formula, symmetry, system, theory, result
Y3AlO6, Cm, biaxially strained by -2.4% in the (001) plane, PBEsol, d_max from Y to its first coordination shell 2.438 angstrom; εzz (z normal to the (001) plane) 1.239 %
In2YAl3N6, Cm, biaxially strained by -1% in the (001) plane, PBEsol, d_max from Y to its first coordination shell 2.217 angstrom; εzz (z normal to the (001) plane) 0.929 %
YLuSi2O7, C2, "ε_[001] = +1.6%, uniaxial", r2SCAN, d_max from Y to its first coordination shell 2.346 angstrom; average strain perpendicular to the loading direction -0.538 %
YScNb2O8, P2, +1.5% biaxial strain in the (001) plane, PBEsol, d_max from Y to its first coordination shell 2.645 angstrom; εzz (z normal to the (001) plane) -0.729 %
YIn2N3, C2/c, biaxially strained by -4.5% in the (001) plane, r2SCAN, d_max from Y to its first coordination shell 2.368 angstrom; εzz (z normal to the (001) plane) 2.454 %
YGaAl4N6, Cm, biaxially strained by +1% in the (001) plane, PBE, d_max from Y to its first coordination shell 2.317 angstrom; εzz (z normal to the (001) plane) -0.724 %
YPd3N2I2, Cc, biaxially strained by -1.5% in the (001) plane, PBE, d_max from Y to its first coordination shell 2.316 angstrom; εzz (z normal to the (001) plane) 0.978 %
YSc2In3N6, C2/m, +1.6% uniaxial strain along [010], PBEsol, d_max from Y to its first coordination shell 2.397 angstrom; average strain perpendicular to the loading direction -0.411 %